With r2SCAN meta-GGA, we obtain for C2 Ge1 Pb1 [P-4m2] (uniaxial strain ε = +2% along [110]) a calculated energy band gap of 0.39 eV.

Calculations on K1 La1 O6 Ti2 [Pmm2] with DFT (PBE) yield a V/N of 12.3 Å³/atom.

With DFT (PBEsol), we obtain for lanthanum oxide chloride [P4/nmm] a CBM effective mass of 0.70 m_e.

With PET-OMAD-S (machine-learned potential), we obtain for Ge2 N8 Si3 Sn1 [Pm] (remark: without LO-TO splitting) a highest optical phonon frequency at Γ of 950 1/cm.

Calculations on Co11 Pd3 [P3m1] ((0001) in-plane biaxial strain of +1.2%) with MACE-MPA-0 (machine-learned potential) yield a ΔE vs. the undeformed cell of 4.230 meV per atom and a direction-averaged in-plane stress σ_ip (positive for tension) of 4.539 GPa.

Calculations on BaSrHf2O6 [Amm2] with rSCAN yield a ΔH_f of -3.75 eV/atom.

Calculations on Bi2 Ga1 In1 O6 [P-6m2] with DFT (PBEsol) yield a static ε_r of 54.5.

Calculations on CuAu-I ordered InGaAs2 [P-4m2] with DFT (PBEsol) yield a V/N of 25.4 Å³/atom.

Calculations on B1 In1 P2 [P3m1] with DFT-LDA yield a V/N of 17.4 Å³/atom.

Calculations on Hf1 O8 Sn3 [C222] ((001) in-plane biaxial strain of -0.75%) with mBJ yield a CBM effective mass of 0.42 m_e.

With DFT-LDA, we obtain for Hf2 Mg1 O6 Zn1 [R3] a density of 8.147 g/cm³, a mean nearest-neighbor separation of 2.014 Å, a unit-cell parameter a of 5.259 Å, a length of lattice vector c of 13.86 Å and a mean distance between the hafnium site and the 6 closest atoms of 2.075 Å.

With DFT (PBE), we obtain for Bi1 Hg1 O2 [P63/mmc] a density of 9.050 g/cm³, a mean nearest-neighbor separation of 2.322 Å, a unit-cell parameter a of 3.665 Å, a length of lattice vector c of 13.93 Å and a mean distance between the mercury site and the 2 closest atoms of 2.286 Å.

Calculations on a sheet of Bi2 Ge1 S1 Te3 with HSE06 hybrid DFT (remark: doubtful) yield an ionisation energy of 5.46 eV.

With r2SCAN meta-GGA, we obtain for B1 Cd2 La1 Ru2 [P4/mmm] a mean density of states in a window of roughly ±0.2 eV centred on E_F of 0.616 states/eV per atom.

Calculations on LaBiFe2O6 [R3] (-4.5% biaxial strain in the (11-20) plane) with TPSS (remark: doubtful) yield an orientationally averaged effective hole mass (harmonic average) of 1.595 m_e.

With r2SCAN meta-GGA, we obtain for Cu2 Pt1 [P-3m1] a V/N of 13.0 Å³/atom.